r2SCAN gives a substitutional W impurity at the Nb site (next to 2 Au and 12 Nb) in Au2 Nb3 in I4/mmm (doped with 16.7% tungsten) a lattice constant a of 3.373 Å, a c lattice constant of 15.30 Å, an average distance from the dopant site to its 14 nearest neighbors of 3.013 Å and a relative change in mean atomic volume of -1.572 %.
rev-vdW-DF2 gives a neutral Pd-on-Au antisite defect (next to 4 Au and 8 Pd) in Au4 Pd3 in Immm (35-site supercell) a N(E) within ~0.4 eV of EF of 0.866 states/eV per atom.
PBEsol predicts that the (1 1 0) CsCl-type CaHg surface in Pm-3m (slab thickness = 13.1 Å) has a workfunction of 3.27 eV.
PBEsol predicts that N substituting for O (2-fold site) in α-UO3 in P-3m1 (1 in 27) has a total spin moment ms of the cell of 1 μ_B and a max. atomic spin moment ms of 0.500 μ_B.